[RPBE] a single Ru adatom on Co(0001) under 1.5% of biaxial compression: shortest adatom–Co bond length at the saddle point of the hop with the lowest activation energy = 2.31 Å, Δz from the clean surface's topmost atom, at the saddle point of the hop with the lowest activation energy = 1.85 Å, Bader partial charge at the lowest-barrier hop's transition state = -0.10 e, size of the adatom's Hirshfeld spin moment at the activated state of the easiest hop = 2.10 μB